Computed values

Task: estimate the optB88-vdW//rev-vdW-DF2 result for the C₂H₅ adsorbate on Ru(0001) precovered with acetylacetonate (acac) at an areal density of 2.5 nm⁻² (1.59 nm² cell, acac: acetylacetonate) (remark: the same calculation in rev-vdW-DF2 missed its lab check on clean surfaces; the clean surface's cell may differ in width).
Answer: coverage-induced change in adsorption energy from the clean surface (positive if weaker) 0.21 eV